PtAg8 in I4/mmm was studied in MACE-MPA-0 (machine-learned potential), where its incompressibility equals 95 GPa.
Be4Si3CN8 in C2 (uniaxial strain ∥ [001]: -3.6%) was studied in DFT-r2SCAN, where its static k value equals 8.4.
Within DFT-PBEsol, MgTaCu2 in Pmmm is found to have a density of 9.402 g cm⁻³, an average nearest-neighbor distance of 2.703 Å, an a of 2.840 Å, a lattice constant b of 2.879 Å, a length of lattice vector c of 7.178 Å and an average Cu-site bond length (12 nearest neighbors) of 2.756 Å.
Within DFT-PBEsol, Y4ZnGa3 in P4/mmm is found to have a formation enthalpy of -0.59 eV atom⁻¹.